DFT results

DFT-PBEsol run on SrBa3 (Fm-3m, #225) finished: mean atomic volume = 56.4 Å³/atom